phonons alone in r²SCAN, at 300 K run on orthorhombic BaC7 (#65), spin-orbit: if heavy finished: ρph(300 K) from r2SCAN with any SOC correction = 17.05 μΩ-cm, r2SCAN electron mean free path at room temperature, including any spin-orbit correction = 9.2 nm
phonons alone in r²SCAN, at 300 K run on tetragonal YSc4N4 (#87), spin-orbit: if heavy finished: ρph(300 K) from r2SCAN with any SOC correction = 27.80 μΩ-cm, r2SCAN electron mean free path at room temperature, including any spin-orbit correction = 10.4 nm